formula & symmetry & system & experiment & functional & result \\
\hline
B11 ZrAg (001) surface & - & slab thickness = 13.1 Å & - & DFT-PBEsol & electronic density of states near the Fermi level (within about 0.2 eV) 1.003 states/eV per atom \\
bcc Fe & Im-3m & - & ordered moment = 2.18 μB (for Fe, spin moment, 3d plus 4s, neutron diffraction) & DFT (r2SCAN) & electronic density of states near the Fermi level (within about 0.4 eV) 0.711 states/eV per atom; electron spin polarization in an energy window around E_F -54.71 %; maximum local spin moment 2.747 Bohr magnetons \\
tantalum tetratelluride & P4/mcc, tetragonal & - & - & DFT (r2SCAN) & bulk elastic modulus 39 GPa \\
Fe₂TaVO₈ & Amm2, orthorhombic & - & - & SCAN & net spin moment 0.83 μB per atom \\